Formula	Symmetry	System	Functional	Result
AgNiIn2	P3m1	at 4 GPa	DFT (PBEsol)	atomic volume 17.8 Å³/atom
Ga2TeS	R3m	-3% uniaxial strain along [1-100]	r2SCAN+D3(BJ)	atomic volume 25.4 Å³/atom
In₆BSb₇	R3, #146	-	SevenNet-0+D3(BJ) (machine-learned potential)	atomic volume 31.7 Å³/atom
GaNiRhMn	Pmmm, #47	-	r2SCAN meta-GGA	lowest Γ-point phonon frequency excluding acoustic modes (imaginary reported as negative) 134.8 cm⁻¹